Crystal & Space group & Method & Result \\
\hline
Sr₃Cu₂Ga₇ intermetallic & R-3m, no. 166 & DFT (r2SCAN) & interband contribution to ε_2 at 3 eV 11; interband contribution to ε_2 at 5 eV 5.8 \\
HfNb3C4 & Cmmm & DFT (r2SCAN) & interband contribution to ε_2 at 0.5 eV 56; interband contribution to ε_2 at 0.75 eV 20; interband contribution to ε_2 at 1 eV 12; interband contribution to ε_2 at 1.25 eV 11; interband contribution to ε_2 at 1.5 eV 10; interband contribution to ε_2 at 2 eV 8.8 \\
FeSi-type BeAu & - & DFT (r2SCAN) & interband contribution to ε_2 at 3 eV 12; interband contribution to ε_2 at 5 eV 7.5 \\
Pt₂AuIn intermetallic & P4/mmm, no. 123 & DFT (r2SCAN) & interband contribution to ε_2 at 0.5 eV 11; interband contribution to ε_2 at 0.75 eV 28; interband contribution to ε_2 at 1 eV 60; interband contribution to ε_2 at 1.25 eV 62; interband contribution to ε_2 at 1.5 eV 47; interband contribution to ε_2 at 2 eV 24 \\